otherwise H-covered Ge(110), gain peak (mostly the symmetric B-H stretch of BH2 bonded to Ge) in the infrared difference spectrum (after less before, reacting groups only, field normal to the surface, 20 cm-1 line width) of the step BH3(g) → BH2* + H* (at two bonded surface atoms (bare Ge and bare Ge)), 1.4 nm² cell by r2SCAN+rVV10 (remark: not checked against measurements; the product may have lower forms) => infrared intensity gained (per cell, as that of one line of the same height) 31 km/mol
pristine W(110), gain peak (mostly the bend of NH bonded to C and two W; the lower in wavenumber of 2 such) in the infrared difference spectrum (after less before, reacting groups only, field normal to the surface, 20 cm-1 line width) of the step aniline → NHPh* + H* (aniline dissociates at a bond to H), 1.1 nm² per periodic cell by r2SCAN+rVV10 (remark: not checked against measurements; the product may have lower forms) => infrared intensity gained (per cell, as that of one line of the same height) 1.8 km/mol
aminated monoclinic HfO2(001), with 3.8 bridging NH2 and 3.8 bridging OH per nm², gain peak (mostly the symmetric N-H stretch of weakly hydrogen-bonded NH2 bonded to two Hf) in the infrared difference spectrum (after less before, reacting groups only, field normal to the surface, 20 cm-1 line width) of the step N-H* + MoO2Cl2 → N-MoO2Cl* + HCl, 1.1 nm² cell by r2SCAN+rVV10 (remark: not checked against measurements; the product may have lower forms) => infrared intensity gained (per cell, as that of one line of the same height) 9.5 km/mol
otherwise H-covered Si(001)-2×1, gain peak (mostly the symmetric stretch of H bonded to B and Si) in the infrared difference spectrum (after less before, reacting groups only, field normal to the surface, 20 cm-1 line width) of the step B2H6(g) → BH3* + BH3(g) (at the two atoms of one dimer (bare Si and bare Si)), 2.4 nm² cell by r2SCAN+rVV10 (remark: not checked against measurements; the product may have lower forms) => infrared intensity gained (per cell, as that of one line of the same height) 5.2 km/mol
amorphous InGaZnO4 with 6.9 OH per nm², gain peak (mostly the O-H stretch of OH bonded to Al and In) in the infrared difference spectrum (after less before, reacting groups only, field normal to the surface, 20 cm-1 line width) of the step O-H* + O-AlCl2* → (O)2AlCl* + HCl (earlier: AlCl3 monomer binds at O-H and loses Cl as HCl), 1.2 nm² cell by r2SCAN+rVV10 (remark: not checked against measurements; one small patch, and a learned potential made the glass; other bonds also changed, which the equation doesn't show; the product may have lower forms) => infrared intensity gained (per cell, as that of one line of the same height) 18 km/mol
bare GaN(10-10) surface, gain peak (mostly the Mo-O stretch of O bonded to Mo) in the infrared difference spectrum (after less before, reacting groups only, field normal to the surface, 20 cm-1 line width) of the step MoO2Cl2 → MoO2Cl* + Cl*, 1.0 nm² per periodic cell by r2SCAN+rVV10 (remark: not checked against measurements; the product may have lower forms) => infrared intensity gained (per cell, as that of one line of the same height) 46 km/mol
NH2/NH-terminated β-Si3N4(0001) (6.0 NH2 nm⁻², 6.0 NH nm⁻²), gain peak (mostly the twist of NH2 bonded to two Si) in the infrared difference spectrum (after less before, reacting groups only, field normal to the surface, 20 cm-1 line width) of the step N-MoF5* + N2H4 → N-MoF4(NHNH2)* + HF (earlier: MoF6 binds at N-H and loses F as HF; one surface proton had also moved), 1.5 nm² per periodic cell by r2SCAN+rVV10 (remark: not checked against measurements; the product may have lower forms) => infrared intensity gained (per cell, as that of one line of the same height) 43 km/mol
(101) surface of α-cristobalite SiO2 with 4.9 Q³ silanols/nm², gain peak (mostly the bend of OH bonded to Hf and Si) in the infrared difference spectrum (after less before, reacting groups only, field normal to the surface, 20 cm-1 line width) of the step Al-O-H* + HfCl4 → Al-O-HfCl3* + HCl (earlier: AlMe3 monomer binds at O-H and loses Me as CH4, then H2O replaces the grafted group's Me with OH, releasing CH4 (twice)), 1.6 nm² per periodic cell by r2SCAN+rVV10 (remark: not checked against measurements; the product may have lower forms) => infrared intensity gained (per cell, as that of one line of the same height) 82 km/mol